IrAl6Si2 (space group P-62m) / DFT (r2SCAN) / volume: 15.9 Å^3/atom
Nb₃Ru₄Ga (space group R-3m) / DFT (r2SCAN) / ε2^inter(0.5 eV): 74 / ε2^inter(0.75 eV): 39 / ε2^inter(1 eV): 30 / ε2^inter(1.25 eV): 30 / ε2^inter(1.5 eV): 32 / ε2^inter(2 eV): 34